DFT results

| Formula | Space group | System | Functional | Remark | Result |
|---|---|---|---|---|---|
| IrAl2 | P4/mmm | - | PBEsol | - | frequency of the lowest Γ-point optical mode (negative values denote imaginary frequencies) 189.9 cm^-1 |
| GeSSe | P3m1 | - | LDA | - | single-crystal elastic constant C44 12.61 GPa |
| GaAgSeTe | P3m1 | - | PET-MAD-S 1.6 (machine-learned potential) | - | Voigt–Reuss–Hill shear modulus 11.15 GPa; E_VRH 30.90 GPa; single-crystal elastic constant C11 63.57 GPa; single-crystal elastic constant C12 39.58 GPa; single-crystal elastic constant C13 29.10 GPa; single-crystal elastic constant C33 83.58 GPa |
| NbMnO4 | Cmmm | - | LDA | not the ground state | max. atomic spin moment ms 2.426 μB |
| VTaS5 | P2/m | - | PET-MAD-S 1.6 (machine-learned potential) | - | incompressibility 55 GPa |
| Ge2SbInO5 | P3m1 | - | PBE | - | N(E) within ~0.2 eV of EF 0.323 states/eV per atom |
| Al10WNb | R-3 | - | r²SCAN | - | calculated band gap Eg 0.00 eV |
| Cd2SSe | P3m1 | - | PBE | - | density 5.035 g/cm³; mean distance to the closest neighbouring atom 2.593 angstrom; lattice parameter along the a axis 4.279 angstrom; length of lattice vector c 6.987 angstrom; average distance from the Cd site to its 4 nearest neighbors 2.621 angstrom |
| TiMoN2 | P-6m2 | - | TPSS | doubtful: it includes the strain energy of another functional's geometry | E_form -1.01 eV per atom |
| InGaN2 | P3m1 | +1.5% biaxial strain in the (0001) plane, other dimensions held | LDA | - | mean distance to the closest neighbouring atom 1.994 angstrom; minimum first-shell distance around In 2.104 angstrom; longest In–neighbour distance in the first coordination sphere 2.169 angstrom |
| Zn3MgO4 | Cm | - | PBE | - | hole effective mass (harmonic mean over directions) 0.662 m₀ |
| Mo3Ti | Pm-3n | - | MACE-MPA-0 (machine-learned potential) | - | incompressibility 210 GPa |
| Pt6MnSi | P4/mmm | - | MACE-MPA-0 (machine-learned potential) | not the ground state | V/N 15.0 Å^3/atom |
| LuCu4Al8 | I4/mmm | +0.5% biaxial strain in the (001) plane | r²SCAN | - | V/N 14.9 Å^3/atom |
| SnGe | P63mc | - | PBEsol | without LO-TO splitting | ω_max(Γ) 233 cm^-1 |
| VZrSe4 | Pc | (001) plane strained biaxially by +0.8% | PBEsol | - | net spin moment 0.17 μB/atom |